| Compound | Symmetry | Case | Method | Remark | Result |
|---|---|---|---|---|---|
| indium monotelluride (InTe) | R3m | 2D form, 3-layer slab | HSE06@PBE | doubtful | electron affinity 3.94 eV |
| Nb4FeSi | P4/mcc | point defect Ga_Si, substitution level 1/4 | PBE | - | electronic density of states near the Fermi level (within about 0.4 eV) 1.040 states/eV per atom |
| BaSr2HfTi2O9 | P-3m1 | - | PBE | doubtful | hole effective mass (harmonic mean over directions) 1.226 m_e |
| LiAgTa2O6 | R3 | point defect Nb_Ta (site 1 of 2), substitution level 1/8 | PBEsol | - | unit-cell edge length a 5.342 Å; c-axis length 13.85 Å; mean distance between the dopant and its 6 nearest neighbours 1.997 Å; lattice volume change on a per-atom basis -0.007 % |